Computed values

| Crystal | System | Functional | Remark | log10(kf/s⁻¹) at 200 °C | log10(kf/s⁻¹) at 300 °C | log10(kf/s⁻¹) at 400 °C | Common logarithm of the rate constant of the back reaction in s⁻¹ per site, at 300 °C and unit coverages |
|---|---|---|---|---|---|---|---|
| the reaction N2H4* → NH2NH* + H* on Ir(111) precovered with 2.5 Me-amd per nm² | 1.61 nm² cell, Me-amd: N,N'-dimethylacetamidinate | harmonic transition-state theory on r2SCAN+rVV10//rev-vdW-DF2 | the same calculation in rev-vdW-DF2 missed its lab check on clean surfaces' barriers | 6.7 | 7.7 | 8.4 | 4.6 |